HSE06+BSE run on InVO4 [Cmcm], (100)-plane biaxial strain: +1.5% finished: binding energy Eb of the lowest-energy direct exciton = 1.098 eV, first bright exciton energy EX = 3.785 eV, index of refraction n at a wavelength of 589 nm accounting for electron-hole attraction = 2.094